{"compound": "shcherbinaite (V2O5)", "system": "Ni_V, 1 in every 8 substituted", "method": "r2SCAN meta-GGA", "total magnetic moment per cell [μ_B]": 1, "largest on-site spin moment [μ_B]": 0.838}
{"compound": "Mn2RuC6N6", "space_group": "P-31m, no. 162", "system": "neutral V_Mn, supercell size: 30 atoms", "method": "r2SCAN meta-GGA", "total magnetic moment per cell [μ_B]": 3, "largest on-site spin moment [μ_B]": 4.398}